Simulation summary

| Compound | Space group | Theory | Result |
|---|---|---|---|
| Pd2Ta5 | I4/mmm, #139 | OFR2 | D(E) averaged from about 0.2 eV below to about 0.2 eV above E_F 0.829 states/eV per atom |
| CaIr2ScTa | I-4m2, #119 | WC | D(E) averaged from about 0.2 eV below to about 0.2 eV above E_F 0.707 states/eV per atom |
| CuTiW | I4mm, #107 | vdW-DF2 | D(E) averaged from about 0.2 eV below to about 0.2 eV above E_F 1.239 states/eV per atom; average Fermi velocity 2.419 10⁵ m/s |
| MoPt2Ta4W | Amm2, #38 | vdW-DF3-opt1 | D(E) averaged from about 0.2 eV below to about 0.2 eV above E_F 0.753 states/eV per atom |
| AsGaInN | Pmn21, #31 | rev-vdW-DF2 | D(E) averaged from about 0.2 eV below to about 0.2 eV above E_F 0.031 states/eV per atom |
| Se2V3 | I4/mmm, #139 | HSE06 hybrid DFT | D(E) averaged from about 0.2 eV below to about 0.2 eV above E_F 0.414 states/eV per atom |
| SrHg2O3 | Immm | HSE06 hybrid DFT | D(E) averaged from about 0.2 eV below to about 0.2 eV above E_F 0.111 states/eV per atom |
| MoNb3W4 | Cm, #8 | DFT-LDA | D(E) averaged from about 0.2 eV below to about 0.2 eV above E_F 0.451 states/eV per atom |